r2SCAN+rVV10 with HSE06 band edges gives interstitial Ag in h-BN (space group P63/mmc) (with the pure elements as reservoirs) (remark: a lower state may be missing; not checked against measurements) a formation energy with the Fermi level at midgap of 3.85 eV and a ground-state defect charge for E$_{F}$ − E$_{V}$ = E$_{g}$/2 of 1 e.
optB88-vdW//rev-vdW-DF2 predicts that the reaction Ru(chd)(CO)3* → Ru(cyclo[CH2CHCHCHCHCH])(CO)3* + H* on Ru(10-15) (chd: 1,3-cyclohexadiene) (remark: this method puts whole depositions too far uphill) has a reaction energy with each species adsorbed separately of -1.18 eV.
r²SCAN gives substitutional tellurium on the oxygen site in monoclinic ZrO$_{2}$ (O site with Zr coordination number 4 and average bond distance 2.21 Å, supercell moment 0 μB for charge +6, 1 μB for charge +5) (remark: it has rearranged away from the named sites; one charge is never the lowest (negative U); an unsure charge correction) a mass-weighted structural difference ΔQ = (Σ m$_{i}$ ΔR_i²)^½ between charge states +6 and +5 of 6.04 amu^½ Å and a largest shift in atomic position between the relaxed +6 and +5 charge states of 0.95 Å.
transition-state theory on RPBE//r2SCAN+rVV10 predicts that the reaction OMe* → H2C=O* + H* (ligand's decomposition on a metal; following MeOH → OMe* + H) on clean Mo(110) (1.12 nm² supercell) has a lg(k/s⁻¹) at 100 °C of 1.8, a lg(k/s⁻¹) at 200 °C of 4.1, a lg(k/s⁻¹) at 300 °C of 5.6 and a lg(k/s⁻¹) at 400 °C of 6.7.
HSE06 on r2SCAN geometries predicts that an O atom (bonded to 3 Ga; 3.52 Å from the defect) at interstitial H (charge +1; as a hydroxyl; nearest metals Ga at 2.4 Å, Ga at 2.4 Å, Ga at 2.7 Å, Ga at 2.8 Å and Ga at 3.0 Å) in amorphous indium gallium oxide with an atomic In:Ga ratio of 1:2 (remark: such values missed their lab check; a learned potential made the glass; includes a lasting rearrangement of the glass) has a ¹⁷O NMR quadrupolar coupling parameter C_Q of 6.27 MHz.
ωB97M-V//ωB97X-D3(BJ) gives gaseous Ir(allyl)2 (name: bis(allyl)iridium) (remark: spin-contaminated) an E(cation, optimized) − E(cation, neutral geometry) of -0.92 eV.
HSE06-D3(BJ)//r2SCAN+rVV10 predicts that the etch step (*Si)2(*SiH)GeH + F2(g) → (*Si)(*SiH)GeHF + *SiF (F2 breaking the Ge-Si back bond) on Si$_{0.5}$Ge$_{0.5}$(100) 2×1 with a single H bonded to each dimer atom (1.22 nm² cell, Ge site starting with one 1.54 Å bond to H and 2.40, 2.41 and 2.44 Å bonds to Si) (remark: not checked against measurements; one random arrangement of the alloy) has an E(product) − E(separated reactants) of -5.92 eV.
r2SCAN+rVV10 gives the etch step (*O)3Si(CH3) + HF(g) + NH3(g) → (*O)3SiF + CH4(g) + NH3(g) (HF replacing CH3, with NH3 as the proton's relay) on a-SiO$_{2}$ (4.1 Si-CH$_{3}$/nm²) (initial d(Si-O) = 1.62, 1.64, 1.67 Å and d(Si-C) = 1.85 Å at the reacting Si, 1.85 Å bond broken, cell area 1.45 nm²) (remark: one patch of a glass that a learned potential made; one site of one small amorphous model) a Si-F distance at the transition state (a bond that the reaction forms) of 1.68 Å, a N-H distance at the transition state (a bond that the reaction forms) of 1.01 Å, a C-H distance at the transition state (a bond that the reaction forms) of 1.39 Å, a scissile F–H bond length in the transition structure of 2.22 Å, a scissile N–H bond length in the transition structure of 1.34 Å and a scissile Si–C bond length in the transition structure of 2.18 Å.
harmonic transition-state theory on r2SCAN+rVV10//rev-vdW-DF2 gives the reaction Rh(Cp)* → Rh(cyclo[CCHCHCHCH])* + H* on Al/Rh-terminated RhAl(110) (remark: the same calculation in rev-vdW-DF2 missed its lab check on barriers) a log10 of the forward rate coefficient in s⁻¹ at 200 °C of -0.5, a log10 of the forward rate coefficient in s⁻¹ at 300 °C of 1.8, a log10 of the forward rate coefficient in s⁻¹ at 400 °C of 3.4 and a log10 of the reverse rate constant in s⁻¹ at 300 °C, per site at unit coverages of 7.0.
HSE06 on r2SCAN+rVV10 geometries gives oxygen-deficient brookite TiO$_{2}$ with 1 O vacancy and 2 Ti-site Er per 8 f.u. (lowest-energy config. found, stress σ = 0) (remark: the same calculation in r2SCAN+rVV10 missed its lab check; the brookite cell is partly reconstructed; these methods wrongly put other TiO2 phases below rutile; the brookite cell's phonons weren't tested) a relative energy (rutile = 0) of -134.1 meV per formula unit.
LAK on r2SCAN geometries predicts that a Ga atom (bonded to 4 O; 3.92 Å from the defect) at an O vacancy holding one H (charge +1; as H on metal; the missing O was bonded to 1 In, 1 Ga and 1 Zn; nearest metals Zn at 1.8 Å, Ga at 2.2 Å, In at 2.2 Å, Ga at 3.2 Å and Zn at 3.7 Å) in reduced-density amorphous InGaZnO$_{4}$ (ρ = 4.75 g cm⁻³) (remark: such values missed their lab check; a learned potential made the glass) has a ⁷¹Ga quadrupolar coupling constant C_Q of 29.5 MHz.
scalar-relativistic r2SCAN predicts that an isolated neutral H–Lu atom pair (lowest-energy spin-unrestricted solution found) has a number of excess majority-spin electrons at a distance of 1.3 Å of 0.00, a number of excess majority-spin electrons at a distance of 1.4 Å of 0.00 and a number of excess majority-spin electrons at a distance of 1.5 Å of 0.00.
GGA-PBEsol gives Ti-doped m-ZrO$_{2}$ (P21/c), 6.25 cat% Ti (polar-phase (001) in-plane lattice, ε$_{∥}$ = 0%, this phase in its lowest-energy epitaxial orientation, single quasirandom Zr$_{30}$Ti$_{2}$O$_{64}$ supercell) (remark: not checked against measurements) a relative energy with respect to the ferroelectric Pca2_1 film of -49.7 meV per formula unit.
rev-vdW-DF2 predicts that IrCl* on Al/Ir-terminated IrAl(110) (remark: this method missed its lab check) has a ΔE$_{f}$ (vs. Ir(s), HCl(g), H$_{2}$(g)) of 0.13 eV.
r2SCAN+rVV10 gives pseudomorphic Zn on clean MgO(100) (remark: this method missed its lab check on wetting) an energy per atom to add ML 1, referenced to strain-free bulk metal (negative if wetting) of 0.80 eV, a film growth energy per atom for monolayer 2, referenced to the relaxed bulk metal of 0.13 eV, a film growth energy per atom for monolayer 3, referenced to the relaxed bulk metal of 0.11 eV, an areal energy cost of depositing the first monolayer from the bulk metal (negative if favorable) of 1.46 J/m² and a −E$_{ads}$ per atom for the first monolayer, relative to free atoms (positive = bound) of 0.88 eV.
ωB97M-V//ωB97X-D3(BJ) gives the gas-phase dissociative electron attachment e⁻ + SiH3(tBu) → SiH3⁻ + tBu (remark: not checked against measurements) a minimum energy thermochemically required for the reaction at 0 K of 1.93 eV.